Simulation summary

Q: What does r2SCAN meta-GGA give for Au on Mg's site in MgZn3Se4 (P-43m) (an ordered alloy) (remark: this charge state isn't settled)?
A: The gold Bader net charge at a total defect charge of +1 is 0.16 e.